MgLiBi(110) surface (F4̄3m, #216), d_slab = 4.6 Å / PET-OMat-S (machine-learned potential) (remark: doubtful: the cells may differ in a second way, such as a distortion that only some of them made, so their differences needn't come from the stated change) / surface energy per unit area: 0.18 J m-2
ordered Ge₀.₅Si₀.₅O₂(010) surface (Cmmm, #65), d_slab = 15.3 Å / SevenNet-0 (machine-learned potential) / surface energy per unit area: 0.96 J m-2
Ga2InSb3 (P3m1), (11-20) surface, 4.4 Å film / PET-MAD-S 1.6 (machine-learned potential) / surface energy per unit area: 0.43 J m-2
Al₂Cu(001) surface (P2/m, #10), d_slab = 13.2 Å / PET-OMat-S (machine-learned potential) / surface energy per unit area: 0.92 J m-2
TaVP₂(100) surface (Imm2, #44), d_slab = 6.5 Å / vdW-DF (remark: doubtful: it includes the strain energy of another functional's geometry) / surface energy per unit area: 2.49 J m-2
LiFeP(100) surface (P4/nmm, #129), d_slab = 7.3 Å / PBE (remark: doubtful: it includes the strain energy of another functional's geometry) / surface energy per unit area: 1.65 J m-2
LaPd₂Sb₂(100) surface (P4/nmm, #129), d_slab = 6.9 Å / LDA / surface energy per unit area: 1.02 J m-2
Ge₂N₂O(010) surface (Cmc2₁, #36), d_slab = 5.8 Å / PBE / surface energy per unit area: 1.44 J m-2
SrBi₂O₆(112̄0) surface (P3̄1m, #162), d_slab = 8.4 Å / PET-OMat-S (machine-learned potential) / surface energy per unit area: 0.93 J m-2
La₂Al₂I(112̄0) surface (P6₃/mmc, #194), d_slab = 8.7 Å / r2SCAN+SOC (remark: doubtful: it includes the strain energy of another functional's geometry) / surface energy per unit area: 0.93 J m-2
Ba₂AlAs(010) surface (Amm2, #38), d_slab = 10.2 Å / SevenNet-l3i5 (machine-learned potential) / surface energy per unit area: 0.35 J m-2
AlCu(100) surface (C2/m, #12), d_slab = 11.3 Å / EAM (force field) / surface energy per unit area: 1.37 J m-2